Calculated properties

r2SCAN meta-GGA gives Ni20Zn3B6 (Fm-3m) a magnetization M of 0.00 Bohr magnetons per atom.
r2SCAN meta-GGA gives X2-Sc2SiO5 (C2/c) a magnetization M of 0.00 Bohr magnetons per atom.
r²SCAN+rVV10 predicts that orthorhombic Zr2Co2Zn (Immm) has a magnetization M of 0.00 Bohr magnetons per atom.
r2SCAN meta-GGA gives rhombohedral Na2Au3Ge (R-3m) a magnetization M of 0.00 Bohr magnetons per atom.